Computed values

## hydroxylated β-Ga2O3(010), with 5.8 terminal OH and 5.8 bridging OH per nm², reaction O-GaMe2* + H2O2 → O-GaMe(OMe)* + H2O (oxidant's insertion; following O-H* + GaMe3 → O-GaMe2* + CH4; the grafted Ga is bonded to one O and one OH of the surface), 1.37 nm² cell
transition-state theory on ωB97M-V//r2SCAN+rVV10 results
remark: not checked against measurements
log10(k/s⁻¹) from the adsorbed state at 400 °C: 0.3

## bixbyite In2O3 (space group Ia-3), Zn on In's site next to Zr on In's site, charge +1, spin 1/2, on the In site with 6 O at a mean 2.19 Å and the In site with 6 O at a mean 2.19 Å, about C1 symmetry, nucleus: Zr with 6 O at 2.06 to 2.19 Å, part of the defect, 6.17 Å from the atom with the most spin
HSE results
quadrupole interaction constant eQV_zz/h for zirconium-91: 32.9 MHz
η_Q: 0.27
spin-up minus spin-down electron count in the atom's Voronoi cell: 0.000 electrons

## dissociation of adsorbed SiH(CH3)2 into adsorbed Si(CH3)2 and H on Pt(111)
harmonic transition-state theory on RPBE//rev-vdW-DF2 results
remark: no saddle was found on the path
log10 k_f(200 °C) in s⁻¹: 13.0
log10 k_f(300 °C) in s⁻¹: 13.1
log10 k_f(400 °C) in s⁻¹: 13.1
lg(k_rev/s⁻¹) at 300 °C, site-normalised, unit coverages: 3.9

## m-ZrO2, Y-Mg pair (Y_Zr–Mg_Zr), charge 0, spin 1/2, about C1 symmetry, nucleus: Zr with 7 O at 2.11 to 2.28 Å, 3.12 Å from the atom with the most spin
PBEsol on HSE06 geometries results
quadrupole interaction constant eQV_zz/h for zirconium-91: -37.6 MHz
spin-up minus spin-down electron count in the atom's Voronoi cell: -0.005 electrons

## aluminum nitride AlN, substitutional Au on the Al site, charge 0, spin 1, about C1 symmetry, nucleus: Au with 4 N at 2.11 to 2.18 Å, part of the defect and with the most spin
DD-PBE0 on HSE06 geometries results
remark: transition-metal guests' couplings missed their lab check; the orbital term is left out, and may be large
isotropic hyperfine parameter a for ¹⁹⁷Au: -103 MHz
¹⁹⁷Au anisotropic hyperfine coupling b (A_∥ = a + 2b): -6.04 MHz

## short-circuited metal-insulator-metal stack (metal: Mo(110), insulator: wurtzite Al0.67Sc0.33N(0001)), 8 cation planes thick, ordered alloy with zigzag chains of the rarer cation, bcc Mo strained to fit the film, abrupt single-domain model, with Ta in place of the metal of the electrode's first plane at its top interface, polarized toward the top interface, at the interface that the polarization points toward
r2SCAN+rVV10 results
remark: not checked against measurements
distance along the interface normal from the film's last cations to the 1st electrode layer: 2.74 Å
intralayer buckling of the electrode's 1st layer: 0.43 Å
Bader charge summed over the near half of the electrode, per interface area: -2.35 e/nm²
mean Bader charge on the outermost nitrogen atoms of the film: -2.23 e
largest outward offset of the film's N from its terminal cation layer: -0.37 Å

## TiSi2 (space group Fddd), C54 structure, axes b < a < c, in hydrostatic tension
r²SCAN results
remark: past the first instability in r2SCAN
volumetric strain at 9% mean normal strain: 29.4 %

## intermetallic Al3Ni (space group Pnma), vacancy-O pair (V_Ni–O_i)
PBEsol + defect scattering theory results
remark: not checked against measurements
direction-averaged residual resistivity per atomic percent in the dilute limit: 36.9 μΩ cm per at.%

## initially clean (100) surface of NbN after 2.6 N per nm² have each been replaced by 3 F, removal of one surface atom as NbF(g), 0.78 nm² surface cell
r2SCAN+rVV10 results
remark: not checked against measurements; an upper bound
removal energy at the easiest site found, with any ligands taken from the surface: 7.68 eV

## bare bixbyite Y2O3(111) surface, reaction Y* + 3 HCl(g) + PEt3(g) → Y vacancy holding 3 H + YCl3(PEt3)(g) at a top Y atom (originally bonded to 5 O), 1.94 nm² surface cell
rev-vdW-DF2//r2SCAN+rVV10 results
remark: not checked against measurements
total reaction energy per atom removed: -1.60 eV

## F on O's site in amorphous In-Ga oxide (In:Ga = 1:2), at an O site originally bonded to Ga at 1.94 Å, Ga at 1.97 Å, In at 2.19 Å
DD-PBE0 results
remark: a learned potential made the glass; not checked against measurements; one site in one model
reaction energy for filling the oxygen vacancy with ½F2 (charge state +2 → +1, Fermi level at the CBM, negative if favorable): -4.28 eV

## 4H-SiC (space group P63mc), F-C pair (F_C–C_Si), hk configuration, Si(h) and C(k) sites, total magnetic moment 1 μ_B for q = 0 and 0 μ_B for q = -1
r²SCAN results
generalised configuration coordinate offset ΔQ between the 0 and -1 charge states: 1.12 amu^½ Å
largest atomic displacement between the 0 and -1 charge states: 0.22 Å

## magnesium oxide MgO, Ti-Sc pair (Ti_Mg–Sc_Mg), charge +1, spin 1, about C2v symmetry, nucleus: Ti with 6 O at 2.13 to 2.16 Å, part of the defect and with the most spin
HSE results
remark: transition-metal guests' couplings missed their lab check; the orbital term is left out, and may be large
axial component of the ⁴⁷Ti hyperfine tensor, (A∥ − a_iso)/2: -5.86 MHz

## gas-phase reaction Hf(OH)2Cl2 + H2O → Hf(OH)3Cl + HCl
r2SCAN-D4//ωB97X-D3(BJ) results
remark: the same calculation in ωB97M-V missed its lab check on activation energies; the saddle lies below the separated products
ΔH‡ (298 K, singlet path, vs. separated reactants): 10.0 kJ/mol

## cubic BN (F-43m) with Sn on 3.12% of the B sites (2.7×10²¹ cm⁻³), periodic array of neutral dopants, at the undoped r2SCAN lattice, no spin-orbit coupling
r²SCAN results
remark: not checked against measurements
n/N_D: 1

## conversion of adsorbed Mo((CH3)3CN)2(N(CH3)2)2 into Mo((CH3)3CN)2(CH3NCH2)(N(CH3)2)* plus adsorbed H on Mo(321), NH precoverage 9.0 nm⁻², surface cell area 1.67 nm²
optB88-vdW//rev-vdW-DF2 results
remark: the same calculation in rev-vdW-DF2 missed its lab check on clean surfaces' barriers; the layer rearranges into a higher form than its reference, and a lower one may exist; it may split as it lands; the search may have missed a lower arrangement of the layer
activation energy (E_a) relative to the adsorbed reactant state: 0.78 eV

## cubic CaF2, substitutional Pb on the Ca site
r2SCAN with HSE06 band edges results
remark: spin-orbit coupling matters here, and is left out; a charge may not be stable; an unsure finite-size correction; the host's gap may be too narrow
(3-/4-) transition level above the valence band: 9.17 eV
(3-/4-) transition level below the conduction band: 0.27 eV

## amorphous indium zinc oxide with an atomic In:Zn ratio of 1:5, Zn atom (bonded to 4 O; 2.27 Å from the defect) at interstitial H (charge +1; as a hydroxyl; nearest metals Zn at 2.3 Å, Zn at 2.4 Å, Zn at 2.5 Å, Zn at 2.5 Å and Zn at 2.8 Å)
r²SCAN results
remark: such values missed their lab check; a learned potential made the glass; the sign means little, as η is near 1
⁶⁷Zn quadrupolar coupling constant C_Q: 16.1 MHz
asymmetry parameter η of the electric field gradient tensor: 0.96

## TiSi2O6 glass, reaction Si-O + NH3 → Si-NH2 + H-O of one molecule with one Si-O bond, for cleavage of one 1.61 Å bond chosen for its low final-state energy, with attack on Si bound to 4 O and the leaving O bridging 1 Si and 1 Ti at 159°
transition-state theory on r2SCAN+rVV10 results
remark: not checked against measurements; a learned potential made the glass; other bonds change too; the search is unsure in glasses with a metal; the highest of 3 saddles; rough, as the saddle's unstable mode wasn't resolved; includes a lasting rearrangement of the glass; no tunnelling or back reaction
log₁₀ k_eff (effective rate per bond in s⁻¹, equilibrium with 1 bar gas, 400 °C): 4.3
log₁₀ k_eff (effective rate per bond in s⁻¹, equilibrium with 1 bar gas, 900 °C): 4.5

## amorphous In-Ga-Zn-O (In:Ga:Zn = 10:1:1), O atom (bonded to 4 In; 3.88 Å from the defect) at an O vacancy (charge +2; the missing O was bonded to 2 In and 1 Ga; nearest metals Ga at 2.1 Å, In at 2.4 Å, In at 2.4 Å, Zn at 2.9 Å and In at 3.5 Å)
r²SCAN results
remark: not checked against measurements; a learned potential made the glass; without the cell's charged background, about 0.2 eV higher per unit of positive charge; with the core hole its sign may differ
initial-state ΔBE(O 1s) vs. the O mean in the defect-free film: 0.30 eV
O 1s BE shift (initial state only, same atom, defective minus pristine): 0.09 eV

## C (space group Fd-3m), Al on C's site next to B on C's site, charge -1, spin 1/2, about C3v symmetry, nucleus: B with 3 C at 1.54 Å and 1 Al at 1.86 Å, part of the defect and with the most spin
HSE results
remark: in a test radical the isotropic part was over 25% off the all-electron value
principal ¹¹B hyperfine coupling constant of smallest magnitude: -4.68 MHz
boron-11 HFC principal value (second largest in magnitude): -4.68 MHz
¹¹B hyperfine tensor eigenvalue of largest magnitude: 122 MHz
core contribution to A_iso(¹¹B): -59.5 MHz

## single manganese adatom at the B-type step edge, with its triangular microfacet, on aluminum (111)
RPBE results
remark: the same calculation in r2SCAN+rVV10 missed its lab check on metal adatoms; the adatom is metastable, as it's lower once it enters or rearranges the surface
adatom adsorption energy at the lower step edge, referenced to the isolated atom (negative if bound): -2.686 eV

## amorphous In-Ga-Zn-O (In:Ga:Zn = 5:1:6), O atom (bonded to 4 In; 2.80 Å from the defect) at interstitial H (charge -1; as H on metal; nearest metals In at 1.8 Å, In at 1.9 Å, In at 2.8 Å, Ga at 3.1 Å and In at 3.5 Å)
HSE06 on r2SCAN geometries results
remark: such values missed their lab check; a learned potential made the glass; usually not the lowest form at this charge; includes a lasting rearrangement of the glass
C_Q(¹⁷O): 3.30 MHz

## Ge(001)-(2×1):H surface, apart from the reacting sites, reaction SiCl3* + H* → SiCl2* + HCl(g) (elimination from an adsorbed fragment; the group's Cl leaves with the other site's H, and its Si atom bonds to that site) at neighbouring atoms of two dimers in one row (Ge-SiCl3 and Ge-H), 2.56 nm² surface cell
HSE06-D3(BJ)//r2SCAN+rVV10 results
remark: not checked against measurements
overall reaction energy, products separated: 1.92 eV
reaction energy, final state = products on the surface before desorption: 1.59 eV
desorption energy of the gaseous product: 0.33 eV

## amorphous gallium zinc oxide with an atomic Ga:Zn ratio of 1:2, O atom (bonded to 1 Ga and 2 Zn at 1.84 to 1.86 Å), undefected host, quenched structure no. 6
r2SCAN with semicore states results
remark: such values missed their lab check; a learned potential made the glass
C_Q(¹⁷O): 3.40 MHz

## single cobalt adatom on a bare TaC(100) surface
transition-state theory on rev-vdW-DF2 with r2SCAN+rVV10's prefactor results
remark: the same calculation in r2SCAN+rVV10 missed its lab check on barriers; functionals disagree on its spin; only a scale, as the barrier is under 3 kT
hop frequency per pathway in the easiest direction at 250 °C: 1e+11 s⁻¹
hop frequency per pathway in the easiest direction at 400 °C: 1.7e+11 s⁻¹

## interstitial O near the Al2SiO5/GaN(0001) interface, 3.1 Å into the amorphous Al2SiO5 from interface 2, the N face, (000-1), of GaN against Al2SiO5, bonded to 1 Al + 1 O at charge +1, bonded to 1 Al + 1 Si at charge -2
r²SCAN results
remark: one site in one model; includes a wider rearrangement of the stack; the defect moves or rebonds away from this site; the same calculation in HSE06 missed its lab check
effective correlation energy U_eff at charge state -1: -0.38 eV

## amorphous InGaZnO4 (cooled at 270 K/ps), O atom (of a hydroxyl; neighbours Zn at 1.94 Å (which has 4 O), Zn at 2.03 Å (4 O), In at 2.49 Å (4 O); H at 0.979 Å; 0.98 Å from the defect) at interstitial H (charge -1; as a hydroxyl; nearest metals Zn at 2.3 Å, Zn at 2.4 Å, In at 3.0 Å, Ga at 3.0 Å and In at 3.0 Å)
r²SCAN results
remark: not checked against measurements; a learned potential made the glass; metals trap two of the electrons, and in HSE06 such forms are almost never as stable as charge +1; without the cell's charged background, about 0.2 eV higher per unit of positive charge; with the core hole its sign may differ
initial-state ΔBE(O 1s) vs. the O mean in the defect-free film: 0.87 eV
O 1s BE shift (initial state only, same atom, defective minus pristine): 0.74 eV

## gaseous ScH(NMe2)2, name: bis(dimethylamido)hydridoscandium
ωB97M-V//ωB97X-D3(BJ) results
E(cation, optimized) − E(cation, neutral geometry): -0.53 eV

## β-Si3N4(0001) with 6.0 surface NH2 and 6.0 surface NH species per square nanometre, reaction N-SiH2(NEt2)* + NH2 → N-SiH(NH2)(NEt2)* + H (ligand's substitution by a radical; following N-H* + SiH2(NEt2)2 → N-SiH2(NEt2)* + HNEt2; the grafted Si is bonded to one NH of the surface), 1.50 nm² surface cell
rev-vdW-DF2//r2SCAN+rVV10 results
remark: not checked against measurements; an electron probably moves on adsorption; the surface has already gained unpaired spins
adsorption energy prior to reaction, negative for binding: -0.62 eV

## Li atom inserted into amorphous GeSe, charge state q = +1, electron chemical potential at midgap, average over the cells' most stable sites
r²SCAN results
remark: not checked against measurements; a learned potential made the glass
solution energy relative to bulk Li: -1.75 eV
solution energy referenced to the isolated Li atom: -3.33 eV

## dissociation of adsorbed CH3OH into adsorbed CH3O and H on O-precovered Rh(111) (11.9 O atoms per nm²), surface cell area 1.01 nm²
r2SCAN+rVV10//rev-vdW-DF2 results
remark: not checked against measurements; the slab's lower magnetic state isn't used
ΔE_rxn (species adsorbed separately): 1.12 eV